In2HfCl2Br4 (C2/m) was studied in DFT-HSE06, where its calculated VBM–CBM gap equals 3.69 eV.
The (110) surface plane of TiVCrMn (F-43m) (4.1 Å thick layer) was studied in DFT-PBEsol, where its DOS near E_F (about ±0.2 eV) equals 1.495 states/eV per atom.
Within DFT-PBEsol, IrAlO4 (P21/c) is found to have a formation enthalpy of -1.79 eV/atom.
Within r2SCAN+rVV10, LaYNiCu (Amm2) is found to have a formation enthalpy of -0.24 eV/atom.
Sc3Zn2In (P4/mmm) was studied in DFT-r2SCAN, where its cell parameter a equals 3.334 Å and its lattice constant c equals 10.65 Å.
A (110) film of NbPd2 (about 9 Å thick, with Ti for the outermost Nb) was studied in DFT-r2SCAN, where its DOS near E_F (about ±0.2 eV) equals 0.635 states/eV per atom.
The (100) surface plane of Sr2CuOsO6 (I4/m) (8.0 Å thick layer) was studied in DFT-r2SCAN, where its mean nearest-neighbor separation equals 1.963 Å, its vertical distance between the film's topmost and bottommost nuclei equals 8.247 Å and its shortest interatomic contact equals 1.717 Å.
Within PET-OMat-S (machine-learned potential), InGa4P5 (R3m) is found to have a mean atomic volume of 22.0 Å³ per atom.
Within DFT (LDA), Cr3Si-type Mo3Sn is found to have a DOS near E_F (about ±0.4 eV) of 0.585 states/eV per atom.
A Sn substitutional on Co (Sn_Co) (12-fold site) in Co2Al5 (P63/mmc) (substituted fraction x = 1/8) was studied in AM05, where its DOS near E_F (about ±0.4 eV) equals 0.382 states/eV per atom.
Within DFT-PBEsol, a neutral Sc vacancy (8-fold site) in Sc4Ag2CuAl (R-3m) (32-atom cell, from the pure elements) is found to have an energy of formation of 2.09 eV.
The (100) surface of Ti3Pt2NiGe3 (Imm2) (8.2 Å film) was studied in vdW-DF3-opt1 (remark: doubtful: it includes the strain energy of another functional's geometry), where its surface energy per unit area equals 2.23 J m⁻².
FeCoAl2 (P4/mmm) was studied in PBEsol+DMFT, where its maximum PM-phase persistent d-shell moment equals 0.459 μ_B and its max. instantaneous d moment equals 1.661 μ_B.
Within SevenNet-0 (machine-learned potential), NbW3Co3NiGe4 (Pm) is found to have an incompressibility of 209 GPa.
HfSiC2 (P63mc) was studied in optB88-vdW, where its calculated largest energy gap near the Fermi level equals 1.027 eV and its calculated HOMO-LUMO energy gap ΔE_HL equals 1.027 eV.
Within DFT-r2SCAN, a neutral Zr-on-Ta antisite (site 2 of 2) in HfZr3Ta2N6 (Cm) (36-atom cell) is found to have a mean outward relaxation of the nearest neighbours around the defect of 0.058 Å and a largest atomic shift in the host crystal of 0.071 Å.
Zr3SiN (Cmcm) was studied in DFT-r2SCAN, where its cell parameter a equals 3.468 Å, its b-axis lattice constant equals 11.13 Å, its lattice constant c equals 8.604 Å, its mass per unit volume equals 6.312 g/cc, its mean nearest-neighbor separation equals 2.367 Å and its shortest interatomic contact equals 2.249 Å.
The (110) surface of Ti5Se4 (I4/m) (13.6 Å film) was studied in DFT-PBEsol, where its surface energy per unit area equals 0.65 J m⁻².
The (001) surface of Co2Ag2Cu (C2/m) (16.6 Å film) was studied in optPBE-vdW (remark: doubtful: it includes the strain energy of another functional's geometry), where its surface energy per unit area equals 1.21 J m⁻².
Cl substituting for Se (site 2 of 2) in Cd5Zn5S8Se2 (Cm) (1 in 4) was studied in DFT-HSE06, where its calculated largest energy gap near the Fermi level equals 1.944 eV and its calculated HOMO-LUMO energy gap ΔE_HL equals 0.000 eV.
A Sb substitutional on P (Sb_P) (next to 3 Mo and 3 Ta) in TaWMo2P4 (P3m1) (substituted fraction x = 1/16) was studied in DFT-PBEsol, where its DOS near E_F (about ±0.4 eV) equals 0.408 states/eV per atom.
The (10-10) surface plane of pentacopper silicide (P-62m) (7.6 Å thick layer) was studied in DFT-HSE06 (remark: doubtful), where its DOS near E_F (about ±0.2 eV) equals 0.307 states/eV per atom.
The neutral O vacancy (V_O) (2-fold site) in RbNaTa2O6 (P4/mmm) (30-atom cell, μ_i = μ_i(pure element)) was studied in DFT-PBEsol, where its energy of formation equals 6.03 eV.
Within rVV10, the (100) surface of Cd2ZnSeTe2 (I-4m2) (4.4 Å film) is found to have an ionisation energy of 5.40 eV.
In experiments on SrTiO3 (Pm-3m), the electronic permittivity is 6.2 (from n squared) and the refractive index is 2.41 (visible light). In experiments on SrTiO3 (phase not stated), the size of the birefringence is 0.0024 (single crystal, fully 18O-substituted, approximate low-temperature maximum, under 1.40 kV/cm along [110], rotating analyzer). Within DFT-PBEsol, cubic strontium titanate is found to have a mean high-frequency relative permittivity of 6.356, a directionally averaged long-wavelength refractive index of 2.521 and a linear birefringence (e-ray index minus o-ray index) of 0.000.
Within DFT-r2SCAN, the (10-10) surface of Sc3AsS2 (P-3m1) (9.6 Å film) is found to have a surface energy per unit area of 1.29 J m⁻².
Within DFT-HSE06, the (10-10) surface plane of C14 Laves phase KNa2 (12.7 Å thick layer) (remark: doubtful) is found to have a DOS near E_F (about ±0.2 eV) of 0.471 states/eV per atom.
SrAgCu (P-6m2) was studied in DFT-HSE06, where its calculated VBM–CBM gap equals 0.00 eV.
Within r2SCAN+rVV10, an In substitutional on Ga (In_Ga) (site 3 of 5) in Ga7BAs4Sb4 (Amm2) (substituted fraction x = 1/14) is found to have a calculated largest energy gap near the Fermi level of 0.268 eV and a calculated HOMO-LUMO energy gap ΔE_HL of 0.268 eV.
Within SCAN, MgMn5O8 (I-4m2) (remark: not the ground state) is found to have a max. atomic spin moment m_s of 4.433 μ_B.
A Ga substitutional on Si (Ga_Si) (next to 4 C) in disilicon carbide (I-4m2) (substituted fraction x = 1/20) was studied in DFT-r2SCAN, where its substitutional energy equals 0.01 eV.
ScRhAu2 (P4/mmm) was studied in DFT-HSE06, where its DOS near E_F (about ±0.4 eV) equals 0.136 states/eV per atom.